Compound  Symmetry  Case  Functional  Remark  Average DOS within approximately ±0.2 eV of the Fermi level [states/eV per atom]
ε-Ni3N(11-20) surface  -  film 9.2 angstroms in thickness  PBEsol  -  0.804
PdAuSn2(10-10) surface  #164  film 7.3 angstroms in thickness  PBE  -  0.468
CoNi2Si6(1 1 0) surface  #71  film 9.3 angstroms in thickness  PBEsol  doubtful  0.174
TiGeSi  -  thin (010)-oriented layer, about 8 Å thick, orientation given in the ordered crystal's axes, with tantalum in place of the outermost germanium  LDA  -  0.737